DFT results

crystal & space group & case & functional & remark & equilibrium E_a for interstitial diffusion from the ground-state site, Rh-rich [eV] & equilibrium E_a for interstitial diffusion from the ground-state site, Si-rich [eV] \\
\hline
RhSi & Pnma & platinum impurity atoms dissolved, chemical potentials bounded by the elemental phases or spontaneous vacancy formation, competing compounds not considered & r2SCAN & not checked against measurements & 3.47 & 5.16 \\